Compound	Symmetry	Method	Shear modulus G [GPa]	Young's modulus [GPa]
rhombohedral InBiO$_2$	R-3m, no. 166	r2SCAN+rVV10	41	112
HfSi2	P6422	r2SCAN	114	271
orthorhombic ZnNiGd	Pnma, no. 62	r2SCAN	22	61
rhombohedral Ge$_5$Te$_6$	R-3m, no. 166	r2SCAN	8	23
cubic Cu$_7$AgSb$_8$F$_{48}$	Fm-3m, no. 225	r2SCAN	12	34
BaPt3Cu2	P6/mmm	r2SCAN	62	162
monoclinic Sc$_6$As$_5$S	C2/m, no. 12	r2SCAN	65	159
tetragonal Sr$_2$Cs$_3$F$_7$	I4/mmm, no. 139	r2SCAN	17	43
Ti6CN2	P42/mnm	r2SCAN	131	324
pyrite-type MgSe2	Pa-3	r2SCAN	34	84
orthorhombic Ir$_5$Co	Cmmm, no. 65	r2SCAN	205	511
ZnGeTeO6	P312	r2SCAN+rVV10	70	184